Computed values

crystal & system & functional & remark & ²⁹Si isotropic hyperfine coupling constant [MHz] & silicon-29 dipolar hyperfine coupling constant (A∥ − A$_{iso}$)/2 [MHz] \\
\hline
zinc-blende silicon carbide & interstitial Si (Si$_{\mathrm{i}}$), 3C polytype, charge +2, spin 1, about C3v symmetry, nucleus: Si with 4 C at 1.81 to 2.00 Å and 1 Si at 2.40 Å, 2.4 Å from the atom with the most spin, mean of 3 alike & r2SCAN on HSE06 geometries & the ground state is unsure; the cell is far too small for this state; the isotropic part lacks core polarization & -6.85 & -1.87 \\